Task: estimate the HSE06-D3//r2SCAN+rVV10 result for EtOH adsorbed on bare Si0.5Ge0.5(100), with buckled dimers (p(2×2)) (undissociated, 0.82 molecules/nm²) (remark: the same calculation in r2SCAN+rVV10 missed its lab check; one random arrangement of the alloy).
Answer: E_slab+ads − E_slab − E_ads,free -1.24 eV

Q: What does DFT-r2SCAN give for an O atom (neighbours Ga at 1.88 Å (which has 4 O), Ga at 1.90 Å (4 O), In at 2.07 Å (4 O); 2.77 Å from the defect) at an O vacancy (charge +1; the missing O was bonded to 3 In; nearest metals In at 2.0 Å, In at 2.2 Å, In at 2.3 Å, Ga at 3.3 Å and Ga at 3.7 Å) in InGaZnO4 (amorphous, low density, 4.75 g/cm³) (remark: a learned potential made the glass; this form is never the stable one in HSE06)?
A: The s-like net spin within the atom's PAW radius is 0.011 electrons and the atomic p spin population (PAW sphere) is 0.052 electrons.

Task: estimate the TASK on r2SCAN geometries result for bulk SnO2 (P42/mnm) in which W substitutes for 4.17 mol% of the Sn (dopant density 1.1×10²¹ cm⁻³) (periodic neutral impurities, r2SCAN lattice of the undoped host, spin-orbit coupling neglected) (remark: not checked against measurements; dopant states pin the Fermi level, so the carrier count is an estimate).
Answer: projection of the CBM state onto W 1.6 % and conduction band edge spin splitting (minority minus majority) 0.019 eV

Task: estimate the r2SCAN+rVV10 on rescaled PBEsol geometries result for the step edge parallel to [011] between (100) terraces of Al (Fm-3m) (obtained from the unreconstructed stepped (7 -1 1) surface with single-layer steps and 9.9 Å terraces) (remark: such dipoles came out smaller than the few measured ones).
Answer: step dipole per period along the edge (positive values lower the work function) 0.049 D

Q: What does harmonic transition-state theory on rev-vdW-DF2 give for Al(C2H5)(acac)* → Al(C2H5)* + acac* on CoAl(110) (Al/Co termination) (acac: acetylacetonate) (remark: this method missed its lab check on barriers; the saddle has no imaginary mode on a rigid slab; DFT didn't follow the whole path)?
A: The log10 of the reverse rate constant in s⁻¹ at 300 °C, per site at unit coverages is 10.4.

Q: What does scalar-relativistic ωB97M-V give for a free pair of neutral beryllium and selenium atoms (lowest electronic state found, head-on collision, vs. center-of-mass energy) (remark: not checked against measurements)?
A: The distance of closest approach at 1000 eV is 0.3189 angstrom and the distance of closest approach at 3000 eV is 0.1903 angstrom.

Q: What does r2SCAN+rVV10 give for the reaction Si2H6(g) → SiH3* + SiH3* (dissociative adsorption) at two neighbouring atoms of a step's edge (bare Si and bare Si) on stepped silicon (001)-(2×1) surface, nonrebonded SB edge structure, all other surface sites capped by H (4.73 nm² supercell) (remark: not checked against measurements)?
A: The energy of adsorption before reaction, with negative values for bound states is -0.38 eV and the reaction energy relative to the separated reactants is -2.42 eV.

Task: estimate the DFT-HSE06 result for substitutional ruthenium on the titanium site in cubic perovskite TiSrO3 (chemical potentials referenced to the elemental phases) (remark: not converged with the cell's size; a hybrid suits this metal reservoir poorly; not checked against measurements).
Answer: formation energy E_f of the defect with charge +4 for a Fermi level at the top of the valence band 3.68 eV

Q: What does r2SCAN+rVV10 give for the reaction Si-O + CH3OH → Si-OCH3 + H-O of one molecule with one Si-O bond in non-crystalline SiO2 (one typical site, d(Si–O) = 1.62 Å, ∠Si–O–Si = 142°, attacked Si coordination 4 O, leaving O coordination 2 Si, molecule not yet present) (remark: a learned potential made the glass)?
A: The partial charge of the attacked silicon from Bader analysis is 3.25 e and the Bader charge on the leaving O atom is -1.64 e.

Q: What does PBE0-D3(BJ) on r2SCAN+rVV10 geometries give for the reaction Si-Si + HCl → Si-Cl + H-Si of one molecule with one Si-Si bond in amorphous hydrogenated silicon carbide (a-SiC:H) containing 42 at.% hydrogen (Si40C44H60 model) (Si–Si scission at a site chosen as representative, 2.4 Å bond, target Si bound to 1 H, 1 C and 2 Si, leaving-group Si to 3 C and 1 Si at 89°, 111° and 119° to the cleaved bond) (remark: not checked against measurements; the glass is a bond-switching model)?
A: The energy of the pre-reaction complex relative to the gas-phase molecule and the bare glass is -0.25 eV.

Q: What does a collision-limit estimate on ωB97M-V//PBE0-D3(BJ) give for the gas-phase reaction VI → V + I (remark: not checked against measurements; a ground state's spin is unsure)?
A: The log10(k∞,max/s⁻¹) at 200 °C is -16.3, the log10(k∞,max/s⁻¹) at 300 °C is -11.0 and the log10(k∞,max/s⁻¹) at 400 °C is -7.2.

Task: estimate the DFT-HSE06 result for Nb3S4 (P63/m) (cell and coordinates from the r²SCAN meta-GGA).
Answer: ρ₀λ product along a (constant mean free path approximation) 177 ×10⁻¹⁶ Ω m², ρ₀λ product along c (constant mean free path approximation) 18.6 ×10⁻¹⁶ Ω m² and ratio λ/⟨σ⟩ of mean free path to direction-averaged conductivity (constant λ) 46.1 ×10⁻¹⁶ Ω m²

Q: What does PBE0-D3(BJ)/SMD//B3LYP-D4 give for the aqueous cleavage of the Si-O bond of Si(OH)2-O in the ring Si(OH)2O(SiH2O)3 (a cluster model of SiO2) by HF with H3O⁺ (3 more waters included explicitly, 1 mol dm⁻³ etchant with its components already associated, proceeds associatively) (remark: this method missed its lab check)?
A: The ΔG‡ at 25 °C (maximum rise in G from the reactants or any prior minimum) is 66.9 kJ mol⁻¹ and the decadic logarithm of the Eyring–Polanyi rate per bond in s⁻¹ at 25 °C with the pre-formed etchant complex at 1 mol dm⁻³ is 1.1.

Task: estimate the DFT-HSE06 result for Ga on Zr's site in Pb2ZrTiO6 (R3m) (remark: not checked against measurements).
Answer: maximum stable charge state 1 e and minimum stable charge q_min -1 e

Task: estimate the ωB97M-V//ωB97X-D3(BJ) result for the gas-phase reaction Si(CH3)3(OCH3) + Si(NH2)(OSiH3)3 → Si(CH3)3(NH2) + Si(OCH3)(OSiH3)3 (second reactant: a molecular model of an amino group on oxide; surface modeled: silicon oxynitride).
Answer: quantum tunnelling correction factor at 100 °C from the Eckart model for the highest transition state 1, quantum tunnelling correction factor at 200 °C from the Eckart model for the highest transition state 1, quantum tunnelling correction factor at 300 °C from the Eckart model for the highest transition state 1 and quantum tunnelling correction factor at 400 °C from the Eckart model for the highest transition state 1

Q: What does DFT-r2SCAN give for an O atom (bonded to 4 In at 2.10 to 2.47 Å) in In-Ga-O in the amorphous phase (In:Ga at. ratio 3:1) (pristine structure from quench run 1) (remark: such values missed their lab check; a learned potential made the glass)?
A: The electric quadrupole coupling constant C_Q of the O-17 nucleus is 0.94 MHz and the quadrupolar asymmetry is 0.63.